Compound  Space group  Method  Absorption of a small sphere in water (400 to 700 nm) [μm²/μm³]  Absorption of a small sphere in water (700 to 1350 nm) [μm²/μm³]
Y-Rh-Ga-Al compound YRhGa₄Al  P4/mmm, No. 123  r2SCAN meta-GGA  14  5.3
sodium thallide (NaTl)  Cmcm, No. 63  r2SCAN meta-GGA  24  4.1
Y-Pd-Zn compound Y₂Pd₄Zn₅  Fmmm, No. 69  r2SCAN meta-GGA  23  5.2
HoCoGa5  P4/mmm  r2SCAN meta-GGA  9.2  5.2
Y-Zn-In compound Y₃Zn₂In₂  C2/m, No. 12  r2SCAN meta-GGA  24  6.6
Sc-Ni-Pd compound Sc₅Ni₄Pd  P4/mmm, No. 123  r2SCAN meta-GGA  22  8.5
magnesium gallium silicide (Mg₂GaSi)  Amm2, No. 38  r2SCAN meta-GGA  5.4  6.5
yttrium scandium antimonide (YScSb)  I4/mmm, No. 139  r²SCAN+rVV10  13  8.5
CaPtSn4  P21/m  r2SCAN meta-GGA  14  3.4
Sr4BiAs2  I-42d  r²SCAN+rVV10  5.7  11
Ba3 O9 Sb2 Sc1  P-3m1, No. 164  r2SCAN meta-GGA  4.5  3.3
scandium iron germanide (Sc₆FeGe₂)  P-62m, No. 189  r2SCAN meta-GGA  17  5.5
CaLa2Al9  R-3m  r2SCAN meta-GGA  11  3.1
Nb-Fe-Ru compound Nb₂Fe₃Ru  P6₃/mmc, No. 194  r2SCAN meta-GGA  10  3.2
Pd-Pt-Ag compound Pd₅Pt₄Ag  P4/mmm, No. 123  r2SCAN meta-GGA  14  2.5
La3Pt4Zn2  C2/m  r2SCAN meta-GGA  16  6.0
inverse perovskite Tm₃InN  -  r2SCAN meta-GGA  13  1.7
TaVMo2  P4/mmm  r2SCAN meta-GGA  11  4.2
Ti2TaGe  P4/mmm  r2SCAN meta-GGA  12  4.7
Y2Co3Ge  P63/mmc  r2SCAN meta-GGA  14  3.8
Hf-Mn-Pd compound Hf₂MnPd  Fm-3m, No. 225  r2SCAN meta-GGA  16  4.6
CuZnSe2  Cm  r2SCAN meta-GGA  12  30
RhIr  C2/m  r2SCAN meta-GGA  7.4  2.2
Ba-In-Ga compound Ba₂InGa₃  Cm, No. 8  r2SCAN meta-GGA  11  3.2
Pd-Au-Al compound PdAu₆Al₂  C2/m, No. 12  r2SCAN meta-GGA  24  3.1
Nb-Rh-Pt compound Nb₅Rh₄Pt  P4/mmm, No. 123  r2SCAN meta-GGA  10  4.6
Mg-Pd-Bi compound MgPd₁₄Bi  P4/mmm, No. 123  r2SCAN meta-GGA  17  3.7
CeMg2Si2-type BaPd₂As₂  -  r2SCAN meta-GGA  22  12
La-Ni-Ir-Pt compound La₆NiIr₂Pt  R3, No. 146  r2SCAN meta-GGA  16  6.3
tantalum niobium carbide (Ta₂Nb₃C₄)  C2/m, No. 12  r2SCAN meta-GGA  13  4.6
fluorite-type niobium dihydride  Fm-3m, No. 225  r2SCAN meta-GGA  16  7.0
Rh-Pd-Au-Sn compound RhPdAuSn  F-43m, No. 216  r2SCAN meta-GGA  21  7.4